Simulation summary

crystal & symmetry & case & experiment & method & remark & result \\
\hline
Y₂Sc₂CdIn₁₁ & Cm & close pair & - & HISS & - & density of states within about 0.4 eV of the Fermi level 0.352 states/eV per atom \\
Ta₅Co & C2/m & - & - & PBEsol+DMFT & - & largest lasting moment of a d shell in the paramagnet 0.263 μB; largest instantaneous moment of a d shell 1.504 μB; mass enhancement of the quasiparticles 1.128 \\
Pb₂OF₂ & P4₂/nmc & - & - & PBEsol & - & formation energy -1.86 eV/atom \\
Pt₂Co₂SiGe & P4mm & Ni on the Co site, 25% Ni & - & TASK & doubtful & net spin moment of the cell 0.556 μB; largest spin moment on one atom 0.259 μB \\
La₃In₂Ga & P3̄m1 & - & - & PBEsol & - & volume 28.3 Å³/atom \\
Cu2ZnSnS4 & I-4 & Se substituting for Zn, 1 in 4 & - & MACE-MPA-0+D3(BJ) (machine-learned potential) & - & substitution energy 2.83 eV \\
Nb(001) & Cccm & 21.6 Å film & Nb (bcc, Im-3m): work function 4.02 eV (single crystal, (001) face) & r2SCAN & - & work function 4.57 eV \\
TiNi₂Ga(110) & P4/mmm & 4.3 Å film & - & LDA & - & density of states within about 0.2 eV of the Fermi level 0.752 states/eV per atom \\